We ran HSE06 on S on C's site next to vanadium (V, which isn't a vacancy) on Si's site in 4H-SiC (space group P63mc) (4H polytype, charge +1, spin 1, on the quasi-cubic site of C and the quasi-cubic site of Si, about C3v symmetry, nucleus: C with 4 Si at 1.87 to 1.89 Å, 4.05 Å from the atom with the most spin, mean of 6 alike) and found that its smallest-magnitude principal value of the ¹³C hyperfine tensor is 2.33 MHz, its ¹³C hyperfine tensor eigenvalue with the second-largest absolute value is 2.47 MHz, its largest-magnitude principal value of the ¹³C hyperfine tensor is 3.86 MHz and its part of the ¹³C hyperfine constant a_iso due to core-electron spin polarization is -0.24 MHz. When substitutional Pd (Pd_C) in cubic diamond (C) (charge -2, spin 1, about C3v symmetry, nucleus: C with 4 C at 1.49 to 1.57 Å, 2.56 Å from the atom with the most spin, mean of 6 alike) is calculated with HSE06, the smallest-magnitude principal value of the ¹³C hyperfine tensor is -5.33 MHz, the ¹³C hyperfine tensor eigenvalue with the second-largest absolute value is -6.12 MHz, the largest-magnitude principal value of the ¹³C hyperfine tensor is -7.00 MHz and the part of the ¹³C hyperfine constant a_iso due to core-electron spin polarization is 1.03 MHz. When the Y-C pair (Y_Al–C_O) in α-Al2O3 (space group R-3c) (charge 0, spin 1, about C1 symmetry, nucleus: C with 3 Al at 1.93 to 2.10 Å and 1 Y at 2.35 Å, part of the defect and with the most spin) is calculated with HSE06, the smallest-magnitude principal value of the ¹³C hyperfine tensor is -41.3 MHz, the ¹³C hyperfine tensor eigenvalue with the second-largest absolute value is 59.8 MHz, the largest-magnitude principal value of the ¹³C hyperfine tensor is 67.4 MHz and the part of the ¹³C hyperfine constant a_iso due to core-electron spin polarization is -78.5 MHz.